First-principles data

r2SCANh gives Pb4Sn2VSbO13 (space group P21) a formation energy of -1.73 eV per atom.

r²SCAN predicts that NbIr₂B₂ (space group R3m) has a formation energy of -0.55 eV per atom.

r²SCAN predicts that the (221) surface of KCo2Al8Si (space group Cmmm) (no spin) has a work function of 4.01 eV.

r²SCAN predicts that HfZrO₄ (HZO) (space group P4̄m2) (remark: without LO-TO splitting) has a highest zone-center phonon frequency of 660 cm⁻¹.

HSE gives KGaBiSb₂As (space group Pnma) a calculated band gap of 0.60 eV.

HSEsol gives MgAs₄ (space group P4₁2₁2) a net magnetic moment of 0.00 μB per atom.

r²SCAN predicts that HfTa3Fe5Sb4 (space group R3m) has a density of 11.35 g/cm³, an energy above competing phases of 120 meV/atom, a cohesive energy of 5.01 eV/atom and a states at Fermi level of 0.44 per eV per atom.

HSE predicts that CaMgAu4O8 (space group I-4) has a calculated band gap of 3.13 eV.

r²SCAN predicts that BiBO₃ (bismuth orthoborate) (space group Cc) has an energy above competing phases of 4 meV/atom.

DD-RSH-CAM with spin-orbit coupling predicts that CsKAs (space group P6₃/mmc) has a calculated excess of the least direct gap over the band gap by DD-RSH-CAM of 0.00 eV.

r2SCAN+U gives ZnFeO2 (space group P-4m2) a formation energy of -1.53 eV per atom.

r²SCAN predicts that ScZrMoTc₃ (space group R3m) has a formation energy of -0.28 eV per atom.

Boltzmann equation in PET-MAD, on a structure that the potential relaxed and DFT didn't gives Bi₄CuSnIr₇Se₁₁ (space group R3) (temperature: 300) a mean lattice thermal conductivity at 300 K by the Boltzmann equation in a learned potential of 0.84 W/(m K), a lattice thermal conductivity in its best direction at 300 K by the Boltzmann equation in a learned potential of 1.03 W/(m K), a lattice thermal conductivity in its worst direction at 300 K by the Boltzmann equation in a learned potential of 0.74 W/(m K), a ratio of the best direction's lattice thermal conductivity to the worst's at 300 K by the Boltzmann equation in a learned potential of 1.39, a mean lattice thermal conductivity with one isotope of each element at 300 K by the Boltzmann equation in a learned potential of 0.85 W/(m K) and a mean width of the phonons, as a share of their frequency, at 300 K by the Boltzmann equation in a learned potential of 4.47 %.

AMSET without the carriers' screening of phonons (r2SCAN's bands fitted to HSE06's, with spin-orbit coupling) predicts that Ba2LaAg5Se6 (space group C2/m) has a mobility of holes at 600 K by AMSET of 5 cm²/(V s), a peak power factor with holes at 600 K by AMSET of 1.8 μW/(cm K²), a Seebeck coefficient with 10¹⁹ holes per cm³ at 600 K by AMSET of 358 μV/K, a peak figure of merit with holes at 600 K for an assumed lattice of 0.10, a mobility of holes at 600 K by AMSET along the second-best axis of 3 cm²/(V s) and a rate at which polar phonons scatter holes in the pure crystal at 600 K of 345.3 per ps.

anisotropic Eliashberg theory in r2SCAN predicts that Sc₂Tc₃Si (space group R3̄m) (spin-orbit: if heavy) has a superconducting temperature by anisotropic Eliashberg theory in r2SCAN, with any correction for spin-orbit coupling of 0.6 K.

r2SCAN+rVV10 gives AuGaO2 (space group P63/mmc) a shear modulus of 60 GPa and a Young's modulus of 163 GPa.